First-principles data

1. Hf2TiSe4Te2 (C2/m, No. 12): HSE06+D3(BJ) mean density of states in a window of roughly ±0.2 eV centred on E_F 0.108 states/eV per atom
2. Sr2Zn3Al5 (P-4m2, No. 115), (110) biaxial strain, ε = -1.5%: r²SCAN (remark: doubtful) mean density of states in a window of roughly ±0.2 eV centred on E_F 0.320 states/eV per atom
3. KHfS2 (R-3m, No. 166): MS2 mean density of states in a window of roughly ±0.2 eV centred on E_F 0.371 states/eV per atom, average electron speed at the Fermi level 5.638 10⁵ m/s
4. 3R-tantalum(IV) sulfide (R3m, No. 160), (0001) biaxial strain, ε = -0.5%: BEEF-vdW mean density of states in a window of roughly ±0.2 eV centred on E_F 0.797 states/eV per atom, average electron speed at the Fermi level 2.505 10⁵ m/s, strain energy 0.829 meV atom⁻¹, direction-averaged in-plane stress σ_ip (positive for tension) -1.207 GPa
5. rock-salt mercuric selenide: OFR2 mean density of states in a window of roughly ±0.2 eV centred on E_F 0.525 states/eV per atom, average electron speed at the Fermi level 6.206 10⁵ m/s
6. Y2AuZn3 (P4mm): GGA-PBEsol mean density of states in a window of roughly ±0.2 eV centred on E_F 0.721 states/eV per atom
7. Fe3PtNi4 (C2/m, No. 12): r²SCAN mean density of states in a window of roughly ±0.2 eV centred on E_F 0.502 states/eV per atom, spin polarization P close to the Fermi level -44.61 %, maximum site-projected spin moment 3.043 μB
8. Ag5Au3 (P4/mmm, No. 123), in the Ag5Cu3 lattice: GGA-PBEsol mean density of states in a window of roughly ±0.2 eV centred on E_F 0.259 states/eV per atom
9. SrNiCu4 (P-6m2, No. 187), in the SrPdCu4 lattice: vdW-DF-cx mean density of states in a window of roughly ±0.2 eV centred on E_F 0.348 states/eV per atom
10. Fe2Co5Ni (I4/mmm, No. 139): PBEsol+SOC mean density of states in a window of roughly ±0.2 eV centred on E_F 1.050 states/eV per atom, maximum site-projected spin moment 2.535 μB, largest absolute orbital contribution to an atom's magnetic moment 0.071 μB
11. Cu3InSn3Bi (Pmm2, No. 25), at 4.5 GPa: HSE mean density of states in a window of roughly ±0.2 eV centred on E_F 0.256 states/eV per atom
12. ScAu4Sn (F-43m, No. 216), in the ScCu4Sn lattice: LDA (VWN) mean density of states in a window of roughly ±0.2 eV centred on E_F 0.577 states/eV per atom
13. CaAgTe2 (P4/mmm, No. 123): WC mean density of states in a window of roughly ±0.2 eV centred on E_F 0.484 states/eV per atom, average electron speed at the Fermi level 5.260 10⁵ m/s, C11 83.61 GPa, C12 63.41 GPa, C13 18.38 GPa, C33 120.8 GPa
14. monteponite (cadmium(II) oxide), (001) biaxial strain, ε = -2%: DFT-LDA mean density of states in a window of roughly ±0.2 eV centred on E_F 0.130 states/eV per atom, strain energy 8.248 meV atom⁻¹, direction-averaged in-plane stress σ_ip (positive for tension) -5.506 GPa
15. Fe4Ni3 (I4/mmm): SCAN+rVV10 mean density of states in a window of roughly ±0.2 eV centred on E_F 0.728 states/eV per atom, spin polarization P close to the Fermi level -63.77 %, maximum site-projected spin moment 2.848 μB
16. GeSc2Te4 (R3m, No. 160): rev-vdW-DF2 mean density of states in a window of roughly ±0.2 eV centred on E_F 0.228 states/eV per atom
17. Ta7W (R-3m, No. 166): optB88-vdW mean density of states in a window of roughly ±0.2 eV centred on E_F 1.171 states/eV per atom
18. Ni3AgSn2Sb (Cm), at 4 GPa: r²SCAN mean density of states in a window of roughly ±0.2 eV centred on E_F 0.408 states/eV per atom
19. η-AuSn4 (Ccce, No. 68), uniaxial [100] strain of +2.4%: r²SCAN mean density of states in a window of roughly ±0.2 eV centred on E_F 0.423 states/eV per atom, σ_uniaxial (tensile > 0) 1.141 GPa
20. In3AlN3Sb (Pm, No. 6): optPBE-vdW mean density of states in a window of roughly ±0.2 eV centred on E_F 0.189 states/eV per atom
21. MnPtCoSn (F-43m, No. 216): GGA-PBEsol mean density of states in a window of roughly ±0.2 eV centred on E_F 0.844 states/eV per atom, average electron speed at the Fermi level 3.102 10⁵ m/s, spin polarization P close to the Fermi level -54.19 %, maximum site-projected spin moment 3.615 μB
22. Hf2TaSi2 (P4/mbm): WC mean density of states in a window of roughly ±0.2 eV centred on E_F 0.378 states/eV per atom
23. Y2Ga2Se (R-3m, No. 166), (0001) biaxial strain, ε = +3%: HSE mean density of states in a window of roughly ±0.2 eV centred on E_F 0.195 states/eV per atom
24. PdAg2Se (Cmcm): HSE mean density of states in a window of roughly ±0.2 eV centred on E_F 0.101 states/eV per atom